Computed values

## Zr monomer at a close-packed step on Nb(110)
PBEsol results
remark: the same calculation in r2SCAN+rVV10 missed its lab check on barriers
diffusion barrier for hopping along the lower step edge: 0.296 eV
step-descent barrier by hopping, from the upper step edge: 1.361 eV
E_a for step descent by exchange (initial state at the upper step edge): 0.535 eV